DFT results

tetragonal P2 Rh5 Sc2 [No. 123], neutral B interstitial (B$_{\mathrm{i}}$), 36-atom cell, from the pure elements / r2SCAN+SOC (remark: doubtful: it includes the strain energy of another functional's geometry) / defect formation energy 0.86 eV
trigonal Pb1 Se1 [No. 164], neutral Se on the Pb site (Se$_{\mathrm{Pb}}$), 36-atom cell, Pb-rich / rSCAN (remark: doubtful: the cell's symmetry or starting geometry may have kept it from a lower structure) / defect formation energy 4.34 eV
tetragonal Ge2 La1 Rh4 [No. 136], neutral Rh vacancy defect (Vac$_{\mathrm{Rh}}$), 28-atom cell, from the pure elements / HSE06 (remark: doubtful: it includes the strain energy of another functional's geometry) / defect formation energy 2.28 eV
tetragonal Nb6 Pt1 W1 [No. 139], neutral Nb on the Pt site (Nb$_{\mathrm{Pt}}$), 32-atom cell, from the pure elements / PBEsol / defect formation energy 0.63 eV
rhombohedral Ag3 Ga3 Mg1 [No. 148], neutral Mg interstitial (Mg$_{\mathrm{i}}$), 28-atom cell, from the pure elements / LDA (remark: doubtful: it includes the strain energy of another functional's geometry) / defect formation energy -0.58 eV
V2CdBr6, neutral V-on-Br antisite (next to 3 V) in a sheet, 27-atom cell, from the pure elements / MACE-MPA-0 (machine-learned potential) (remark: not the ground state) / defect formation energy 5.18 eV
tetragonal Ag5 In1 Zn1 [No. 123], neutral Ag vacancy defect (Vac$_{\mathrm{Ag}}$) (11-fold site), 28-atom cell, from the pure elements / HSE06 (remark: doubtful: it includes the strain energy of another functional's geometry) / defect formation energy 0.50 eV
monoclinic Cd1 Pb1 Sn2 Te4 [No. 10], neutral Pb vacancy defect (Vac$_{\mathrm{Pb}}$), 32-atom cell, from the pure elements / PET-OMAD-S (machine-learned potential) / defect formation energy 1.14 eV
BaZnIn [C2/m], neutral Ba vacancy, 24-atom cell, from the pure elements / r2SCAN / defect formation energy 2.13 eV
tetragonal Ge1 Si3 Ta1 W1 [No. 99], neutral Si on the Ge site (Si$_{\mathrm{Ge}}$), 24-atom cell, from the pure elements / optB88-vdW (remark: doubtful: it includes the strain energy of another functional's geometry) / defect formation energy -0.54 eV
tetragonal Cu1 Ir3 [No. 123], neutral Ir on the Cu site (Ir$_{\mathrm{Cu}}$), 32-atom cell, Cu-rich / PET-OMat-S (machine-learned potential) / defect formation energy 0.15 eV
cubic ordered W$_{0.25}$Mo$_{0.75}$ [No. 223], neutral Mo on the W site (Mo$_{\mathrm{W}}$), 32-atom cell, W-rich / HSE06 (remark: doubtful: it includes the strain energy of another functional's geometry) / defect formation energy -0.11 eV